DFT results

Crystal, Symmetry, Case, Theory, Remark, Result
V_O + H near the interface of a-ZrO2 on a-Al2O3, -, 1.9 Å into the a-Al2O3 from interface 1, DFT-HSE06, one site in one model, "net spin moment (charge state +1) 0.00 μB; length of the H atom's shortest bond, to Al (charge state +1) 1.652 Å; intrinsic atomic orbital (IAO) charge of the H atom (charge state +1) -0.27 e"
surface reaction HCOOH_ads → COOH_ads + H_ads on Ir(211) with 9.1 × 10¹⁴ cm⁻² of preadsorbed CO, -, surface cell area 1.09 nm², optB88-vdW//rev-vdW-DF2, not checked against measurements, reaction energy (each species adsorbed separately) -0.29 eV
N-terminated rock-salt TaN(111)/fcc Rh(111) interface, -, "listed bottom to top, common cell with 3:4 surface unit cells, peak strain 0.1%, successive crystals' close-packed directions rotated 30°", PBEsol+SOC + Landauer transport, the same calculation in r2SCAN missed its lab check on sharp joins of pure metals; an idealized interface; a layer is distorted or partly rebuilt, specific resistance 9.47 fΩ m²; mean electron reflection probability (incident from the lower TaN) 93.7 %; mean electron reflection probability (incident from the upper Rh) 95.4 %; Landauer conductance per area 0.09979 ×10¹⁵ S/m²
the gas-phase protolysis NbCp(CO)4 + HCl → NbCl(CO)4 + CpH, -, -, PBE0-D3(BJ)//ωB97X-D3(BJ), the same calculation in ωB97M-V missed its lab check on transition metals' reaction enthalpies, reaction enthalpy at 298 K 102.1 kJ/mol
hydroxylated α-Al2O3(0001) with a bridging OH density of 15.3 nm⁻², -, "band of the bend of OH bonded to two Al and Ru (the lower in wavenumber of 2 such; one mode per cell) at the reacting site after the step Ru(chd)(CO)3 → Ru(chd)(CO)2* + CO (chd = 1,3-cyclohexadiene), cell area 1.4 nm²", rev-vdW-DF2, not checked against measurements; the product may have lower forms, "infrared intensity (per cell, field normal to the surface) 2.6 km/mol"
GaN(0001) surface with 3/4 ML NH2 and 1/4 ML NH3 atop the surface Ga atoms, -, "etch step *Ga + *NH2 + HF(g) + H2O(g) → *Ga-F + H2O(g) + NH3(g) (HF turning NH2 into NH3, with H2O as the proton's relay), 1.05 nm² surface cell", r2SCAN+rVV10, the polar slab has an unscreened field, zero-point correction to the activation barrier (from an intermediate) 0.00 eV; zero-point correction to the transition-state energy (relative to the separated reactants) 0.23 eV; zero-point correction to the co-adsorption energy of both molecules before reaction 0.18 eV; zero-point correction to the reaction energy (from the separated reactants to the separated products) 0.00 eV
reaction Si2H6* → SiH3SiH2* + H* on Si-terminated tetragonal WSi2(112) precovered with 4.0 N(CH3)2 per nm², -, surface cell area 1.24 nm², optB88-vdW//rev-vdW-DF2, not checked against measurements, reaction energy (each species adsorbed separately) -0.68 eV
non-crystalline In–Ga–Zn oxide with [In]:[Ga]:[Zn] = 2:1:1, -, "O atom (bonded to 3 In and 1 Zn at 1.87 to 2.42 Å), defect-free, melt-quenched sample 8", r2SCAN with semicore states, such values missed their lab check; a learned potential made the glass, quadrupole coupling C_Q of ¹⁷O 2.45 MHz
zircon (ZrSiO4), -, "(H_i–F_O) defect complex, charge -1, spin 1/2, about C1 symmetry, nucleus: Si with 1 H at 1.46 Å, 3 O at 1.65 to 1.68 Å and 1 F at 1.96 Å, 3.63 Å from the atom with the most spin", DD-PBE0 on HSE06 geometries, the isotropic part lacks core polarization, isotropic ²⁹Si hyperfine coupling a -61.9 MHz; axial ²⁹Si hyperfine coupling b (A∥ = a + 2b) -1.86 MHz
Mg in place of Hf in a stack of (010) monoclinic HfO2 between (110) Mo electrodes, -, "site coordinated to 1 Mo and 5 O, 2.8 Å from the electrode's surface plane at interface 1, 9.4×10¹³ cm⁻²", DFT-PBEsol, one site in one model; includes another atom's leaving its site; not checked against measurements, formation energy at the electrode's Fermi level (against hcp Mg and hcp Hf) 1.16 eV
molybdenum carbide (Mo2C), Pbcn, point defect Ir_i, DFT-r2SCAN, "not checked against measurements; a lower, disordered structure isn't counted", solution energy (against bulk Ir) 5.54 eV
amorphous gallium-zinc oxide (2:1 Ga:Zn), -, "Zn atom (neighbours O at 1.92, 1.93, 1.94 and 2.05 Å; nearest metal Ga at 2.97 Å), defect-free, melt-quenched sample 8", DFT-r2SCAN, not checked against measurements; a learned potential made the glass, initial-state Zn 1s binding-energy shift (relative to its element's mean in the defect-free film) -0.17 eV
niobium nitride (Nb4N3), I4/mmm, "point defect La_Nb, most stable of the symmetry-inequivalent sites, chemical-potential limits from the pure elements or the onset of spontaneous vacancies, other compounds neglected", RPBE on r2SCAN geometries, not checked against measurements, "solution energy (Nb-rich, La from bulk La) 1.59 eV; solution energy (N-rich, La from bulk La) 0.22 eV"
amorphous indium-zinc oxide (5:1 In:Zn), -, "In atom (bonded to 5 O; 3.88 Å from the defect) at an O vacancy holding one H (charge +1; as H on metal; the missing O was bonded to 2 In and 1 Zn; nearest metals Zn at 1.9 Å, In at 2.2 Å, In at 2.6 Å, Zn at 2.7 Å and In at 3.3 Å)", DFT-r2SCAN, "not checked against measurements; a learned potential made the glass; includes a lasting rearrangement of the glass; without the cell's charged background, about 0.2 eV higher per unit of positive charge; with the core hole its sign may differ", initial-state In 1s binding-energy shift (relative to its element's mean in the defect-free film) -0.10 eV; initial-state In 1s binding-energy shift (relative to the same atom without the defect) 0.03 eV
amorphous In-Ga-Zn oxide (In:Ga:Zn = 4:1:1), -, "Ga atom (bonded to 4 O; 2.97 Å from the defect) at interstitial H (charge -1; as H on metal; nearest metals Zn at 1.6 Å, In at 1.9 Å, Ga at 2.8 Å, In at 2.9 Å and Ga at 3.0 Å)", HSE06 on r2SCAN geometries, "such values missed their lab check; a learned potential made the glass; usually not the lowest form at this charge; includes a lasting rearrangement of the glass; the sign means little, as η is near 1", quadrupole coupling C_Q of ⁷¹Ga 16.4 MHz
gas-phase protonolysis TS for WCl4I + HI → WCl3I2 + HCl, -, doublet PES, ωB97X-D3(BJ), -, W-Cl distance (breaking bond) 2.49 Å; W-Cl Mayer bond order (breaking bond) 0.67; H-I distance (breaking bond) 1.82 Å; H-I Mayer bond order (breaking bond) 0.58; W-I distance (forming bond) 2.87 Å; W-I Mayer bond order (forming bond) 0.58
non-crystalline In–Ga–Zn oxide with [In]:[Ga]:[Zn] = 5:1:3, -, "O atom (bonded to 3 In and 1 Zn; 3.05 Å from the defect) at interstitial H (charge -1; as a hydroxyl; nearest metals Zn at 2.6 Å, Zn at 2.6 Å, In at 2.6 Å, In at 2.6 Å and Ga at 2.7 Å)", DFT-r2SCAN, "not checked against measurements; a learned potential made the glass; metals trap two of the electrons, and in HSE06 such forms are almost never as stable as charge +1; includes a lasting rearrangement of the glass; without the cell's charged background, about 0.2 eV higher per unit of positive charge; with the core hole its sign may differ", initial-state O 1s binding-energy shift (relative to its element's mean in the defect-free film) 0.25 eV; initial-state O 1s binding-energy shift (relative to the same atom without the defect) -0.20 eV
non-crystalline In–Ga–Zn oxide with [In]:[Ga]:[Zn] = 3:2:1, -, "Ga atom (with a share of the trapped electrons; neighbours O at 1.89, 1.90 and 1.90 Å; nearest metal Zn at 2.65 Å; 2.68 Å from the defect) at interstitial H (charge -1; as a hydroxyl; nearest metals In at 2.6 Å, In at 2.6 Å, Ga at 2.7 Å, In at 2.7 Å and Ga at 3.0 Å)", DFT-r2SCAN, "a learned potential made the glass; it may ionize in a larger cell; metals trap two of the electrons, and in HSE06 such forms are almost never as stable as charge +1", gain of s electrons in the atom's sphere (relative to the same atom without the defect) 0.13
clean GaAs(001)-c(4×4)α, -, "reaction H2S(g) → SH* + H* (dissociative adsorption; SH goes to the Ga atom and H to the As atom) at the two atoms of one dimer (bare Ga and bare As), the dimer is the middle one of its block, 1.28 nm² cell", r2SCAN+rVV10, -, zero-point correction to the activation barrier (from the adsorbed state) -0.10 eV; zero-point correction to the transition-state energy (relative to the separated reactants) -0.02 eV; zero-point correction to the adsorption energy before reaction 0.08 eV; zero-point correction to the reaction energy (from the separated reactants to the product) 0.04 eV
carbon-depositing step CHCCCC* → CHCCC* + C* on mixed aluminum/ruthenium-terminated RuAl(110), -, -, rev-vdW-DF2, not checked against measurements, reaction energy (each species adsorbed separately) -0.39 eV
H-terminated Ge(100)-(2×1) (one H per dimer atom), -, "etch step (*Ge)2(*GeH)Ge(CH3) + HCl(g) → (*Ge)2GeCl(CH3) + *GeH2 (HCl breaking the Ge-Ge dimer bond), 1.28 nm² surface cell", r2SCAN+rVV10, -, length of the new Ge-Cl bond in the product 2.20 Å; length of the new Ge-H bond in the product 1.52 Å
isolated Co(ads) at step B (triangular microfacet) of Pd(111), -, -, DFT-PBEsol, "the same calculation in r2SCAN+rVV10 missed its lab check on metal adatoms; the adatom is metastable, as it's lower once it enters or rearranges the surface; the program warned about an electronic state", "adsorption energy at the step's foot, from the free atom (negative if bound) -4.956 eV"
m-ZrO2(-111) surface without adsorbates, -, "band of the antisymmetric C-H stretch of CH3 bonded to N (the higher in wavenumber of 2 such; one mode per cell) at the reacting site after the step SiMe3(NMe2) → SiMe3* + NMe2*, cell area 1.3 nm²", DFT-PBEsol, such values missed their lab check in r2SCAN+rVV10; the product may have lower forms, harmonic wavenumber 2999 cm-1
α-cristobalite SiO2(101) with 4.9 single silanols per nm², -, "band of the symmetric Si-Cl stretch of Cl bonded to Si (one mode per cell) at the reacting site after the step O-SiMe3* + Si2Cl6 → O-Si(SiCl3)Cl2* + SiMe3Cl (earlier: SiMe3(NMe2) binds at O-H and loses NMe2 as HNMe2; SiCl3 = trichlorosilyl), 1.6 nm² cell", r2SCAN+rVV10, the product may have lower forms, mean length of the stretching bonds 2.043 Å; Cartesian force constant between the bond's two atoms (along the bond) 15.0 eV/Å²
F on N's site with added H near the interface of SiO2 on the polar faces of GaN, -, "SiO2/GaN interface 1, gallium-polar (0001) orientation of the GaN, 3.2 Å into the GaN", DFT-r2SCAN, one site in one model; not checked against measurements, binding energy (positive if bound) relative to a free H atom (Fermi level at mid-gap of GaN) 1.85 eV; binding energy (positive if bound) relative to a free H atom (Fermi level at the CBM of GaN) 2.19 eV
magnesium oxide (MgO), -, "point defect Ag_Mg, total spin moment of 2 μB in the +1 charge state and 1 μB in the 0 charge state", DD-r2SCAN, such values missed their lab check, "relaxation energy (charge +1, from the geometry of charge 0) 1.17 eV; Huang Rhys factor (charge +1, from the geometry of charge 0) 17; effective phonon energy (charge +1, along the +1/0 configuration coordinate) 60 meV; relaxation energy (charge 0, from the geometry of charge +1) 1.28 eV; Huang Rhys factor (charge 0, from the geometry of charge +1) 19; effective phonon energy (charge 0, along the +1/0 configuration coordinate) 62 meV"
"clean Si(001)-2×1, strained by −3.0% in its plane", -, "neutral In atom on Si's site, 2.22 nm² cell", RPBE//r2SCAN+rVV10, r2SCAN+rVV10 missed its lab check; may include the trapping of the dopant's carrier, segregation energy from the ninth atomic layer to the top atomic layer (negative if favourable) -1.27 eV; segregation energy from the ninth atomic layer to the second atomic layer (negative if favourable) -0.76 eV; segregation energy from the ninth atomic layer to the third atomic layer (between the dimer rows) (negative if favourable) -0.59 eV; segregation energy from the ninth atomic layer to the third atomic layer (under a dimer row) (negative if favourable) -0.71 eV; segregation energy from the ninth atomic layer to the fourth atomic layer (between the dimer rows) (negative if favourable) -0.38 eV; segregation energy from the ninth atomic layer to the sixth atomic layer (negative if favourable) -0.08 eV
ferroelectric LiNbO3, R3c, point defect Sn_Nb, DFT-HSE06, a charge may not be stable; the host's gap is unsure; not checked against measurements, transition level above valence band (+2/+1) 1.22 eV; transition level below conduction band (+2/+1) 3.91 eV
uncovered (110) face of molybdenum, -, "band of the up-and-down vibration of H bonded to three Mo (mixed with the in-plane vibration of H bonded to three Mo; the higher in wavenumber of 2 such; one mode per cell) at the reacting site before the step SiH2* → SiH* + H* (earlier: SiH4 dissociates at its bond to H, then the fragment gives H to the face), cell area 1.1 nm²", rev-vdW-DF2, such values missed their lab check in r2SCAN+rVV10, harmonic wavenumber 1175 cm-1
a 6-layer stack of WS2 in AbA CaC AbA CaC AbA BcB stacking, -, "sites lettered from the bottom, anions in capitals", rev-vdW-DF2 with spin-orbit coupling, not checked against measurements, valence band maximum relative to the vacuum above (at Γ) -5.421 eV; share of the valence band maximum on layer 1 from the bottom 2 %; share of the valence band maximum on layer 2 from the bottom 12 %; share of the valence band maximum on layer 3 from the bottom 26 %; share of the valence band maximum on layer 4 from the bottom 28 %; share of the valence band maximum on layer 5 from the bottom 24 %
I adatom on Ru(0001) precovered with 2.0 CH2CHCHCH2 per nm², -, surface cell area 1.02 nm², rev-vdW-DF2, -, shortest bond from adsorbate I to surface Ru 2.75 Å
a bilayer of MoSSe (S-Mo-Se from the bottom) on MoSSe (Se-Mo-S from the bottom) midway between AbA BcB and AbA CaC stacking, -, "at -2% biaxial strain, sites lettered from the bottom, anions in capitals", DFT (LDA), not checked against measurements, energy relative to AbA BcB stacking 19.72 meV per unit cell; interlayer spacing between the facing atomic planes 3.027 Å